crystal; space group; system; method; ΔE_sub [eV]
TaMoTe4; -; I substitutional on Te (site 2 of 4) in a sheet, 1 in every 24 substituted; r2SCAN; -0.1
TiCu2Al; Fm-3m; Pd substitutional on Cu, 1 in every 16 substituted; PET-OMAD-S (machine-learned potential); -0.9